Calculated properties

We ran CHGNet 0.3.0 (machine-learned potential) on Al₃InN₂As₂ (P3m1, trigonal) (33% unlike-species pairs, P3m1 ordering) and found that its energy relative to the P3m1 order with 22% unlike pairs is 0.000 meV/atom.